Computed values

When Ag₅CuF₈ in Cm is calculated with r2SCAN+U, the formation energy per atom is -1.34 eV atom⁻¹.